DFT results

r²SCAN predicts that a V_Se-V_Se pair in sphalerite ZnSe (charge +2) has a Se Bader charge (one atom, 4.7 Å from the defect center) of -0.78 e, a Se Bader charge (one atom, 4.8 Å from the defect center) of -0.79 e, a Zn Bader charge (one atom, 4.9 Å from the defect center) of 0.77 e, a Se Bader charge (one atom, 5.2 Å from the defect center) of -0.80 e and a Se Bader charge (one atom, 5.9 Å from the defect center) of -0.79 e.